According to r2SCAN, from the Fermi surface, SrCdAl$_{3}$ [I-4m2] has an average unscreened plasma frequency of 4.51 eV.

At the hybrid DFT (HSE06) level, GeAsSe [P222$_{1}$] shows a theoretical band-gap energy of 2.08 eV.

According to DFT (r2SCAN), Sc$_{3}$AgGa$_{2}$ [P-3m1] has a shear modulus μ of 35 GPa and a Young's modulus E of 92 GPa.

According to DFT (r2SCAN), PbMg$_{15}$Nb$_{32}$O$_{96}$ [C2] has a theoretical band-gap energy of 2.78 eV.

At the DFT (r2SCAN) level, a Fe$_{3}$Pb$_{2}$(0001) slab [R-3m] (remark: perhaps lowered by a distortion) shows a surface energy per unit area of 0.64 J/m².

At the DFT (r2SCAN) level, an Y$_{4}$GeN$_{3}$(10-12) slab [P6$_{3}$/mmc] shows a surface energy per unit area of 1.55 J/m².

According to DFT (r2SCAN), the (0001) surface of SrLaIn [P63/mmc] has a workfunction of 2.31 eV.

At the HSE06, of the electrons alone, at long wavelengths level, zircon-type scandium orthoarsenate [I4$_{1}$/amd] shows a double refraction of 0.135 and an optical index n of 1.889.